Calculations on CsTaI6 [P-31c] with r²SCAN+rVV10 yield a net magnetization of 0.00 μB/atom.
With r2SCAN meta-GGA, we obtain for Pt2Al2Sn [P63/mmc] a net magnetization of 0.00 μB/atom.